Computed values

Ga2Al3N5 [Imm2], +4.5% shear strain between [001] and [100] by mBJ → mean electron effective mass 0.30 electron masses
trigonal InGaTe2 [#156] by TASK → hole mass (harmonic mean over directions) 0.299 m_e
In3CuO [P4/mbm], on the lattice of Sc3CuO by DFT-r2SCAN → mean distance to the nearest neighbour 2.313 Å, mean distance from the In site to its 2 nearest neighbours 2.247 Å
tetragonal K2HgSiSe4 [#121], fixed K2HgGeSe4 cell by DFT-PBEsol → hole mass (harmonic mean over directions) 1.057 m_e, shear modulus (Hill average) 10.69 GPa, Young's modulus (Hill average) 27.68 GPa, elastic constant C11 37.40 GPa, elastic constant C12 13.50 GPa
tetragonal Mo4Pt5Pd [#123] by r2SCAN+SOC → density of states within about 0.2 eV of the Fermi level 0.818 states/eV per atom
C10H6Br2AgI4N2 [P-1], at 3 GPa by rVV10 (remark: doubtful: it relaxed to a cell whose proportions differ from the given one's by over 8%) → volume 16 Å³ per atom
tetragonal Ba4Bi2Se [#139] by rSCAN (remark: doubtful: it includes the strain energy of another functional's geometry) → formation energy -1.3 eV per atom
tetragonal TaP [#109], -1% axial strain in the [001] direction by DFT-PBEsol → volume 15 Å³ per atom
hexagonal TiMoS4 [#187], (0001)-plane biaxial strain: -1% by GFN1-xTB (tight binding) (remark: doubtful: it relaxed to a cell whose proportions differ from the given one's by over 8%) → volume 17 Å³ per atom
tetragonal BaPbTa2O6 [#123], (001)-plane biaxial strain: -1% by MACE-MPA-0 (machine-learned potential) → volume 14 Å³ per atom
tetragonal Ti2RuPt3Si4 [#115], at 15 GPa by DFT-PBEsol → density of states within about 0.2 eV of the Fermi level 0.384 states/eV per atom
rhombohedral Li6MoO6 [#148] by DFT-r2SCAN → mean electron effective mass 1.90 electron masses
rhombohedral ZrTiPd2Si2 [#160] by DFT-PBEsol → mean electron effective mass 0.90 electron masses
monoclinic Ti2NbSnS8 [#10] by HSE06+D3(BJ) → volume 19 Å³ per atom
rhombohedral Hf2Al2NbN5 [#166] by PET-OMat-S (machine-learned potential) (remark: without LO-TO splitting) → highest zone-center phonon frequency 693 cm⁻¹
rhombohedral RbMoBr6 [#166] by DFT-r2SCAN → largest spin moment on one atom 0.952 μB